Computed values

1. AuAl2 (C1) at Al richness 0.7: our DFT code (PBE, five facets) dominant facet fraction 51.7 %
2. CoAl (B2) structure at a richness in aluminum of 0.35: our DFT code (PBE, five facets) dominant facet fraction 70.5 %, average work function 4.30 eV, work function spread 288 meV
3. RhGa (B2) at Ga richness 0.8: Quantum ESPRESSO (PBE, unrelaxed) dominant facet fraction 49.4 %, average work function 4.73 eV, work function spread 234 meV
4. RhBe (B2) structure at a richness in beryllium of 0.6: PBE surface energies in the Wulff construction dominant facet fraction 77.9 %